First-principles data

cobalt disilicide (space group Fm-3m), fluorite-type structure, in shear on (001) along [110], other stresses relaxed; r2SCAN (remark: the structure may change to another form before the highest stress; past the first instability in r2SCAN); bond distance r_Co–Si (bond with the largest elongation, shear strain 14.9%): 2.374 Å; bond distance r_Co–Si (bond with the largest elongation, shear strain 15.8%): 2.380 Å; bond distance r_Co–Si (bond with the largest elongation, shear strain 17.5%): 2.394 Å; bond distance r_Co–Si (bond with the largest elongation, shear strain 21%): 2.428 Å; bond distance r_Co–Si (bond with the largest elongation, shear strain 24.5%): 2.464 Å; bond distance r_Co–Si (bond with the largest elongation, shear strain 28%): 2.503 Å